Calculated properties

Zn4O3S (I-42m) by r²SCAN => volume 13.5 Å³/atom